Ru(0001) (clean surface), C atom (in C10H10ClHf; bonded to H, 2 C and Hf; one of 8 alike) of reacted HfCp2Cl2 (split into C10H10ClHf (on Ru) and Cl (on Ru)), coverage 0.99 per nm² by r²SCAN+rVV10 (remark: other products may be lower) => interatomic distance between bonded C and H atoms 1.08 Å, shortest C–C bond length 1.41 Å, longest C–C bond length 1.42 Å, interatomic distance between bonded C and Hf atoms 2.51 Å, height above the topmost non-hydrogen atom of the adsorbate-free surface 4.1 Å
α-cristobalite SiO2(101) surface with 4.9 single silanol groups per nm², C atom (in a molecule with no bond to the surface; bonded to H and 2 C; one of 4 alike) of intact adsorbed benzotriazole, coverage 0.61 per nm² by r²SCAN+rVV10 => interatomic distance between bonded C and H atoms 1.08 Å, shortest C–C bond length 1.38 Å, longest C–C bond length 1.41 Å, height above the topmost non-hydrogen atom of the adsorbate-free surface 2.7 Å